{"formula": "bare Ru(0001)", "case": "surface Ru atom (bonded to 9 Ru, and to 2 C of the adsorbate; level with the adsorbate-free surface's top heavy atom; one of 2 alike) beside intact adsorbed Ru(EtCp)2, coverage 0.99 per nm²", "xc": "r²SCAN on r²SCAN+rVV10 geometries", "remark": "at best metastable, as a reacted form is lower", "Bader charge of Ru (ground state) [e]": 0.06, "Bader charge of Ru (with the core hole, counting its charge) [e]": -0.22}
{"formula": "bare RuAl (110) substrate", "case": "surface Ru atom (bonded to 6 Al and 4 Ru, and to O of the adsorbate; 0.1 Å above the adsorbate-free surface's top heavy atom) beside intact adsorbed MeOH, coverage 1.00 per nm²", "xc": "r²SCAN on r²SCAN+rVV10 geometries", "Bader charge of Ru (ground state) [e]": -1.53, "Bader charge of Ru (with the core hole, counting its charge) [e]": -1.38}